## zircon-type ZrSiO4, H-F pair (H_i–F_O), C1-symmetric defect with net charge 0
r2SCAN results
bond length H-Si (at the defect): 1.455 Å
bond length F-H (at the defect): 2.030 Å
net spin moment: 0 μB